With DFT (PBEsol), we obtain for a perfect crystal of fluorite CoSi2 (minimal cell that admits no slip, under tension along the (111) plane normal at 0 K, no transverse strain or shear, positive stress means tension) (remark: not fully relaxed) a σnn(ε = 33%) of 18.8 GPa. Calculations on the Σ11 (332)[1-10] symmetric tilt grain boundary in bcc Mo (pulled along its normal at 0 K with the lateral lattice held, 38-site bicrystal 4.5 Å across at its narrowest with boundaries 13 Å apart, 450 eV cutoff, strain counted from the clean bicrystal's length, tension positive) with RPBE yield a σnn(ε = 14.25%) of 24.8 GPa. Calculations on a perfect crystal of fcc Cu (pulled normal to (320) at 0 K with the lateral lattice held and no shear, in its smallest cell, which allows no slip, tension positive) with DFT (r2SCAN) yield a σnn(ε = 18%) of 20.0 GPa, a σnn(ε = 21%) of 21.0 GPa, a σnn(ε = 24%) of 21.6 GPa, a σnn(ε = 27%) of 21.8 GPa, a σnn(ε = 30%) of 22.0 GPa and a σnn(ε = 33%) of 22.1 GPa.